RPBE at r²SCAN's lattice run on α-Al2O3 in R-3c, P on O's site, charge 0, C2 symmetry finished: average distance between the defect P atom and 2 neighboring Al atoms = 2.102 Å